| compound | case | functional | remark | isotropic ¹³⁹La hyperfine coupling a [MHz] | axial ¹³⁹La hyperfine coupling b (A∥ = a + 2b) [MHz] |
|---|---|---|---|---|---|
| A-lanthanum sesquioxide | O monovacancy, charge -2, spin 1, on the O site with 4 La at a mean 2.39 Å, about C3v symmetry, nucleus: La with 7 O at 2.37 to 2.77 Å, 6.02 Å from the atom with the most spin | HSE06 | hardly checked against measurements for such a metal; the orbital term is left out, and may be large; the isotropic part lacks core polarization | -60.4 | -5.64 |